According to transition-state theory on optB88-vdW//r2SCAN+rVV10, trimethylgallium adsorbed on a full inhibitor layer of butanethiol (bound by BuSH → C4H9S* + ½ H2; 5.6 per nm²), less one molecule per cell, on TiN(100) (clean surface) (1.78 nm² supercell) (remark: not checked against measurements; the reference layer relaxed to a lower form; with estimated vibrations) has a decadic logarithm of the molecular desorption rate constant in s⁻¹ at 150 °C of 11.0, a decadic logarithm of the molecular desorption rate constant in s⁻¹ at 250 °C of 12.0 and a decadic logarithm of the molecular desorption rate constant in s⁻¹ at 350 °C of 12.7.
At the transition-state theory on rev-vdW-DF2//r2SCAN+rVV10 level, (cyclopentadienyl)tris(dimethylamido)hafnium adsorbed on a full inhibitor layer of trimethoxy(phenyl)silane (bound by SiPh(OMe)3 + H* → SiC8H11O2* + CH4O; 2.5 per nm²) on a-HfO$_{2}$ with an OH site density of 6.7 sites/nm² (1.19 nm² supercell) (remark: not checked against measurements; one patch of a glass that a learned potential made; with estimated vibrations) shows a decadic logarithm of the molecular desorption rate constant in s⁻¹ at 150 °C of 11.8.